Computed values

crystal; space group; system; method; result
ZnPdF6; R-3, rhombohedral; small electron polaron; r²SCAN; "trapping energy 0.69 eV; level below conduction band 1.55 eV; distortion energy 0.86 eV; hopping barrier 0.29 eV"
Zr3TiO8; I-42m; self-trapped hole; r²SCAN; "trapping energy 0.44 eV; level above valence band 1.48 eV; distortion energy 1.04 eV; hopping barrier 0.23 eV"